First-principles data

- bare TiN(100) surface, N atom (bonded to 2 C, and to Ti of the surface) of intact adsorbed imidazole, coverage 0.86 per nm²: r²SCAN ΔSCF on r²SCAN+rVV10 geometries (remark: its lab check passed, but had no case like this) ΔBE_initial(N 1s) vs. substrate peak 1.99 eV